Computed values

| Compound | Case | Functional | Remark | O 1s BE shift (reference: mean peak position inside the amorphous HfO2, defect absent) [eV] |
|---|---|---|---|---|
| amorphous In3GaZn2O8 capped with amorphous HfO2 | O atom (bonded to 3 Hf at 2.03 to 2.14 Å; 2.7 Å from the defect's centre; 4.0 Å into the amorphous HfO2 from the interface) at interstitial O (charge -2; 2.7 Å into the amorphous HfO2 from the interface) in a stack | HSE06 ΔSCF | atoms' shifts narrowly missed their lab check; one small model of the interface; includes a wider rearrangement of the stack; atoms move off their sites | -0.78 |